When Sr2AcPaSb4 (P2/m) is calculated with r²SCAN+rVV10, the valence-band separation Ev1 − Ev2 is 0.18 eV.
We ran r²SCAN on KScSnF6 (P3) and found that its valence-band separation Ev1 − Ev2 is 2.17 eV.
When Sr3LaAs3 (P213) is calculated with r²SCAN+rVV10, the valence-band separation Ev1 − Ev2 is 0.00 eV.
When Tl2B2Se7 (C2/c) is calculated with r²SCAN+rVV10, the valence-band separation Ev1 − Ev2 is 0.05 eV.
When C11H16O2S5 (P21) is calculated with r²SCAN+rVV10, the valence-band separation Ev1 − Ev2 is 0.00 eV.
We ran r²SCAN+rVV10 on Cd2TeS (I-42d) and found that its valence-band separation Ev1 − Ev2 is 0.07 eV.
We ran r²SCAN on Ba3LaIrO6 (R-3c) and found that its valence-band separation Ev1 − Ev2 is 0.00 eV.
We ran r²SCAN on Na2BaSi2O6 (P21) and found that its valence-band separation Ev1 − Ev2 is 0.02 eV.
We ran r²SCAN on KYHg2F8 (Pmmm) and found that its valence-band separation Ev1 − Ev2 is 0.03 eV.
When K3AsS3 (P213) is calculated with r²SCAN+rVV10, the valence-band separation Ev1 − Ev2 is 0.00 eV.
We ran r²SCAN on K2NiS2 (Immm) and found that its valence-band separation Ev1 − Ev2 is 0.64 eV.
When C9H8N4 (P42/n) is calculated with r²SCAN+rVV10, the valence-band separation Ev1 − Ev2 is 0.00 eV.
We ran r²SCAN+rVV10 on CS2 (Cmce) and found that its valence-band separation Ev1 − Ev2 is 0.00 eV.
When Na5CuAs2 (P63/mmc) is calculated with r²SCAN, the valence-band separation Ev1 − Ev2 is 0.00 eV.
When K4Be3O5 (C2/c) is calculated with r²SCAN, the valence-band separation Ev1 − Ev2 is 0.00 eV.
We ran r²SCAN+rVV10 on In3SnBr5 (P212121) and found that its valence-band separation Ev1 − Ev2 is 0.01 eV.
We ran r²SCAN+rVV10 on Tb2SiI2 (P-3m1) and found that its valence-band separation Ev1 − Ev2 is 0.00 eV.
When Cs2Ga6Ge3S14 (P-3m1) is calculated with r²SCAN+rVV10, the valence-band separation Ev1 − Ev2 is 1.18 eV.
When cubic CsMgPO4·6H2O is calculated with r²SCAN, the valence-band separation Ev1 − Ev2 is 0.00 eV.
We ran r²SCAN on KCa2ReN4 (Pmn21) and found that its valence-band separation Ev1 − Ev2 is 0.00 eV.
When Hg3BrF (Imm2) is calculated with r²SCAN+rVV10, the valence-band separation Ev1 − Ev2 is 1.21 eV.
We ran r²SCAN+rVV10 on ScWReO8 (P3m1) and found that its valence-band separation Ev1 − Ev2 is 0.00 eV.
When Ba2GaAsTe5 (Cmc21) is calculated with r²SCAN+rVV10, the valence-band separation Ev1 − Ev2 is 0.24 eV.
We ran r²SCAN on CaMgGeO4 (Pnma) and found that its valence-band separation Ev1 − Ev2 is 0.00 eV.
We ran r²SCAN on In4P6N12S (Cm) and found that its valence-band separation Ev1 − Ev2 is 1.37 eV.
We ran r²SCAN on SrZrSi3O9 (P-6c2) and found that its valence-band separation Ev1 − Ev2 is 0.11 eV.
When C6H5BrN2O (P21/c) is calculated with r²SCAN+rVV10, the valence-band separation Ev1 − Ev2 is 0.04 eV.
When CsTbCdCl6 (P312) is calculated with r²SCAN+rVV10, the valence-band separation Ev1 − Ev2 is 0.00 eV.
When PbMg3(CO3)4 (R32) is calculated with r²SCAN, the valence-band separation Ev1 − Ev2 is 0.29 eV.
When Rb2PO3 (C2/m) is calculated with r²SCAN, the valence-band separation Ev1 − Ev2 is 0.52 eV.
We ran r²SCAN on Cs4Cd2PbSn (Amm2) and found that its valence-band separation Ev1 − Ev2 is 0.34 eV.
We ran r²SCAN on Cs2NaPO4 (P21/m) and found that its valence-band separation Ev1 − Ev2 is 0.00 eV.